Simulation summary

NaHgPO$_{4}$ (Cmcm, no. 63); r²SCAN + spin-orbit coupling; VB spin splitting 0.00 meV; linear spin-splitting coefficient for holes 0.00 eV Å; conduction-band spin splitting Δ$_{c}$ 0.00 meV; spin-splitting coefficient α$_{CB}$ 0.00 eV Å
C$_{6}$H$_{3}$ClN$_{2}$O$_{5}$ (P2$_{1}$, no. 4); r²SCAN + spin-orbit coupling; VB spin splitting 0.00 meV; conduction-band spin splitting Δ$_{c}$ 0.00 meV